Simulation summary

Compound; Space group; Method; Result
Ni3GeSe5; P2/m, no. 10; r²SCAN; E_f -0.29 eV atom⁻¹
CoZnGe2O6; P21/c, no. 14; HSE; calculated smallest direct gap 3.11 eV
Mo2AgRb3O8; P-3m1, no. 164; r²SCAN; mean atomic volume 18.4 Å3/atom
Sn2Sc5Ge2; Cmce, no. 64; r²SCAN; "PDOS(E_F) of scandium 3d orbitals per eV per atom of Sc 0.40; PDOS(E_F) of tin 5s orbitals per eV per atom of Sn 0.009; PDOS(E_F) of tin 5p orbitals per eV per atom of Sn 0.34; PDOS(E_F) of germanium 4s orbitals per eV per atom of Ge 0.008; PDOS(E_F) of germanium 4p orbitals per eV per atom of Ge 0.12"
Sc2TeO6; P42/mnm; r²SCAN; "calculated smallest direct gap 3.09 eV; calculated electronic band gap E_g with SOC included 3.10 eV"
Y3As2; Pnma, no. 62; r2SCAN+rVV10; nearest-neighbour Y–As distance 2.85 Å
Na3In2CrO6; C2/m; r2SCAN+U; "m_e* (DOS) 0.38 m₀; effective density of states in the conduction band at 300 K 5.9e+18 cm^-3; energy distance to the next-lowest conduction band with the same spin orientation 1.07 eV; hole effective mass 6.1 m₀; valence-band density-of-states effective mass 9.6 m₀; effective valence band density of states (300 K) 7.5e+20 cm^-3"
CsC3N3Se3; C2/c, no. 15; r2SCAN+rVV10; "energy above the convex hull 400 meV per atom; E_coh 4.52 eV atom⁻¹; density ρ 3.29 g/cm^3"
C6H8O4; P-1, no. 2; r2SCAN+rVV10; energy offset between the first and second valence bands 0.11 eV
Mn2Ba2Sb2O; P63/mmc, no. 194; r2SCAN+rVV10; "largest on-site spin moment (sphere-integrated) 3.67 μ_B; ΔE (lowest non-altermagnetic order minus lowest altermagnetic order) -44 meV per magnetic atom"
MoK2Br4F2; Fmmm, no. 69; r2SCAN+U+rVV10; magnetic moment 0.00 μB per atom
Cu4NiHf; F-43m, no. 216; r²SCAN; "imaginary part of the interband dielectric function at 3 eV 18; imaginary part of the interband dielectric function at 5 eV 7.0"
AlLaBa2S5; Cmc21, no. 36; r2SCAN+rVV10; "pressure coefficient of the band gap dE_g/dP -76.7 meV/GPa; calculated band gap volume deformation potential 3.32 eV; calculated a_V (lowest direct gap) 1.85 eV; bulk modulus under hydrostatic loading 43.3 GPa"
OsInCa2O6; P21/c, no. 14; r2SCAN shifted to the HSE06 gap; "static index of refraction (electronic only) 2.17; electronic part of the relative permittivity (ε_el) 4.71; optical constant n at 589 nm 2.28; zero-frequency electronic birefringence Δn(0) 0.051; Δn at 589 nm 0.086; direct optical absorption onset E_onset at 1 μm⁻¹ 2.69 eV"
KTlUO4; I4mm; r²SCAN; "K-site V_zz -1.20 ×10²¹ V/m²; η of the EFG at K 0.00; magnitude of the K quadrupole coupling constant 1.74 MHz; highest nuclear quadrupole resonance frequency of potassium 0.872 MHz; Tl-site V_zz -5.78 ×10²¹ V/m²; η of the EFG at Tl 0.00"
Cr2NiPd8; C2/m; r²SCAN; largest on-site spin moment (sphere-integrated) 3.20 μ_B